[r2SCAN+rVV10] Pd2SnTe3 [P-3m1] (remark: metallic, and in good metals electrons carry most of the heat): B/G ratio = 2.54, P-wave velocity VP = 3.39 km s⁻¹, transverse elastic wave velocity vt = 1.73 km s⁻¹, Debye-averaged speed of sound = 1.93 km s⁻¹, Debye temperature = 199 K, minimum phonon thermal conductivity = 0.45 W/m·K
[r2SCAN+U] Y3Fe5O12 [#230]: B/G ratio = 2.16, P-wave velocity VP = 7.20 km s⁻¹, transverse elastic wave velocity vt = 3.85 km s⁻¹, Debye-averaged speed of sound = 4.31 km s⁻¹, Debye temperature = 561 K, minimum phonon thermal conductivity = 1.6 W/m·K [measured: longitudinal speed of sound = 7.193 km/s (garnet, cubic, 293 K, Hill average of single-crystal constants, ultrasonic pulse), transverse speed of sound = 3.87 km/s (garnet, single crystal), Debye temperature = 567 K (garnet, 293 K, from elastic constants, from room-temperature elastic constants)]
[r2SCAN] Ti2MnGe2 [#127] (remark: metallic, and in good metals electrons carry most of the heat): B/G ratio = 1.44, P-wave velocity VP = 6.11 km s⁻¹, transverse elastic wave velocity vt = 3.67 km s⁻¹, Debye-averaged speed of sound = 4.06 km s⁻¹, Debye temperature = 484 K, minimum phonon thermal conductivity = 1.2 W/m·K
[r2SCAN] Sc5NCl8 [#12] (remark: metallic, and in good metals electrons carry most of the heat): B/G ratio = 1.40, P-wave velocity VP = 4.95 km s⁻¹, transverse elastic wave velocity vt = 3.00 km s⁻¹, Debye-averaged speed of sound = 3.31 km s⁻¹, Debye temperature = 359 K, minimum phonon thermal conductivity = 0.81 W/m·K
[r2SCAN] Cr3Pt [#223] (remark: metallic, and in good metals electrons carry most of the heat): B/G ratio = 1.31, P-wave velocity VP = 4.87 km s⁻¹, transverse elastic wave velocity vt = 3.00 km s⁻¹, Debye-averaged speed of sound = 3.31 km s⁻¹, Debye temperature = 409 K, minimum phonon thermal conductivity = 1.0 W/m·K
[r2SCAN] tetragonal CuRh2O4: B/G ratio = 3.68, P-wave velocity VP = 5.74 km s⁻¹, transverse elastic wave velocity vt = 2.56 km s⁻¹, Debye-averaged speed of sound = 2.89 km s⁻¹, Debye temperature = 388 K, minimum phonon thermal conductivity = 1.2 W/m·K
[r2SCAN] Zr3IrPtAuZn3 [#174] (remark: metallic, and in good metals electrons carry most of the heat): B/G ratio = 2.63, P-wave velocity VP = 4.55 km s⁻¹, transverse elastic wave velocity vt = 2.29 km s⁻¹, Debye-averaged speed of sound = 2.56 km s⁻¹, Debye temperature = 294 K, minimum phonon thermal conductivity = 0.75 W/m·K
[r2SCAN+U] MgFeAlCr3O8 [#1]: B/G ratio = 2.40, P-wave velocity VP = 8.13 km s⁻¹, transverse elastic wave velocity vt = 4.21 km s⁻¹, Debye-averaged speed of sound = 4.71 km s⁻¹, Debye temperature = 646 K, minimum phonon thermal conductivity = 2.0 W/m·K
[r2SCAN] Ba4Pd3Cu [Pmm2] (remark: metallic, and in good metals electrons carry most of the heat): B/G ratio = 2.13, P-wave velocity VP = 2.76 km s⁻¹, transverse elastic wave velocity vt = 1.48 km s⁻¹, Debye-averaged speed of sound = 1.65 km s⁻¹, Debye temperature = 157 K, minimum phonon thermal conductivity = 0.32 W/m·K
[r2SCAN] FeNi9Ga2 [#123] (remark: metallic, and in good metals electrons carry most of the heat): B/G ratio = 2.07, P-wave velocity VP = 6.09 km s⁻¹, transverse elastic wave velocity vt = 3.30 km s⁻¹, Debye-averaged speed of sound = 3.68 km s⁻¹, Debye temperature = 493 K, minimum phonon thermal conductivity = 1.4 W/m·K
[r2SCAN] Sc2Au4ZnGa [R-3m] (remark: metallic, and in good metals electrons carry most of the heat): B/G ratio = 7.74, P-wave velocity VP = 3.43 km s⁻¹, transverse elastic wave velocity vt = 1.14 km s⁻¹, Debye-averaged speed of sound = 1.29 km s⁻¹, Debye temperature = 148 K, minimum phonon thermal conductivity = 0.47 W/m·K
[r2SCAN] VMoRh6 [#187] (remark: metallic, and in good metals electrons carry most of the heat): B/G ratio = 2.00, P-wave velocity VP = 6.45 km s⁻¹, transverse elastic wave velocity vt = 3.53 km s⁻¹, Debye-averaged speed of sound = 3.94 km s⁻¹, Debye temperature = 490 K, minimum phonon thermal conductivity = 1.3 W/m·K
[r2SCAN+rVV10] C7H11NO3S [#9]: B/G ratio = 2.15, P-wave velocity VP = 3.87 km s⁻¹, transverse elastic wave velocity vt = 2.07 km s⁻¹, Debye-averaged speed of sound = 2.31 km s⁻¹, Debye temperature = 342 K, minimum phonon thermal conductivity = 1.1 W/m·K
[r2SCAN+rVV10] SrAu2Se2 [#141]: B/G ratio = 4.19, P-wave velocity VP = 2.54 km s⁻¹, transverse elastic wave velocity vt = 1.08 km s⁻¹, Debye-averaged speed of sound = 1.22 km s⁻¹, Debye temperature = 122 K, minimum phonon thermal conductivity = 0.30 W/m·K
[r2SCAN+rVV10] ordered Cd0.25Zn0.75Se [#38]: B/G ratio = 2.63, P-wave velocity VP = 4.19 km s⁻¹, transverse elastic wave velocity vt = 2.10 km s⁻¹, Debye-averaged speed of sound = 2.36 km s⁻¹, Debye temperature = 244 K, minimum phonon thermal conductivity = 0.56 W/m·K
[r2SCAN] Sr3Mg [#123] (remark: metallic, and in good metals electrons carry most of the heat): B/G ratio = 1.69, P-wave velocity VP = 3.23 km s⁻¹, transverse elastic wave velocity vt = 1.86 km s⁻¹, Debye-averaged speed of sound = 2.07 km s⁻¹, Debye temperature = 171 K, minimum phonon thermal conductivity = 0.30 W/m·K
[r2SCAN] Ca5InGa4 [P4/mmm] (remark: metallic, and in good metals electrons carry most of the heat): B/G ratio = 1.48, P-wave velocity VP = 4.45 km s⁻¹, transverse elastic wave velocity vt = 2.66 km s⁻¹, Debye-averaged speed of sound = 2.94 km s⁻¹, Debye temperature = 299 K, minimum phonon thermal conductivity = 0.63 W/m·K
[r2SCAN] Cu8SnS8 [#115] (remark: metallic, and in good metals electrons carry most of the heat): B/G ratio = 3.15, P-wave velocity VP = 4.97 km s⁻¹, transverse elastic wave velocity vt = 2.35 km s⁻¹, Debye-averaged speed of sound = 2.64 km s⁻¹, Debye temperature = 302 K, minimum phonon thermal conductivity = 0.79 W/m·K
[r2SCAN+U] Ba4Co3NbO12 [#1]: B/G ratio = 1.93, P-wave velocity VP = 5.86 km s⁻¹, transverse elastic wave velocity vt = 3.24 km s⁻¹, Debye-averaged speed of sound = 3.61 km s⁻¹, Debye temperature = 459 K, minimum phonon thermal conductivity = 1.2 W/m·K
[r2SCAN+U] SrNbV2O8 [#164] (remark: metallic, and in good metals electrons carry most of the heat): B/G ratio = 2.64, P-wave velocity VP = 5.57 km s⁻¹, transverse elastic wave velocity vt = 2.79 km s⁻¹, Debye-averaged speed of sound = 3.13 km s⁻¹, Debye temperature = 377 K, minimum phonon thermal conductivity = 1.0 W/m·K
[r2SCAN+rVV10] ScSbSe3 [P21/m]: B/G ratio = 1.93, P-wave velocity VP = 3.32 km s⁻¹, transverse elastic wave velocity vt = 1.84 km s⁻¹, Debye-averaged speed of sound = 2.05 km s⁻¹, Debye temperature = 205 K, minimum phonon thermal conductivity = 0.44 W/m·K
[r2SCAN] LuNiAl4 [#63] (remark: metallic, and in good metals electrons carry most of the heat): B/G ratio = 1.57, P-wave velocity VP = 5.82 km s⁻¹, transverse elastic wave velocity vt = 3.41 km s⁻¹, Debye-averaged speed of sound = 3.78 km s⁻¹, Debye temperature = 442 K, minimum phonon thermal conductivity = 1.1 W/m·K
[r2SCAN] Mg2RhPt [Fm-3m] (remark: metallic, and in good metals electrons carry most of the heat): B/G ratio = 1.96, P-wave velocity VP = 4.86 km s⁻¹, transverse elastic wave velocity vt = 2.68 km s⁻¹, Debye-averaged speed of sound = 2.98 km s⁻¹, Debye temperature = 360 K, minimum phonon thermal conductivity = 0.94 W/m·K
[r2SCAN] Zr6MnAg [#139] (remark: metallic, and in good metals electrons carry most of the heat): B/G ratio = 2.65, P-wave velocity VP = 4.51 km s⁻¹, transverse elastic wave velocity vt = 2.26 km s⁻¹, Debye-averaged speed of sound = 2.53 km s⁻¹, Debye temperature = 272 K, minimum phonon thermal conductivity = 0.65 W/m·K